Ta5VCN5 (P3m1); BEEF-vdW; formation energy -0.9 eV/atom
Hf2Ru (P4/mmm); MS0; formation energy -0.6 eV/atom
Sr2Ag2Al (Immm); TM; formation energy -0.2 eV/atom
Au2C (P63/mmc); LDA; formation energy 1.4 eV/atom
Ga3AlSb2PN (Pm); BEEF-vdW; formation energy -0.2 eV/atom
ordered MgSe0.5Te0.5 (I-42d); PBEsol; formation energy -1.0 eV/atom
ScPO4 (P2/c); vdW-DF (remark: doubtful: it includes the strain energy of another functional's geometry); formation energy -2.6 eV/atom
In5GaAs2P4 (C2); r2SCAN; formation energy -0.4 eV/atom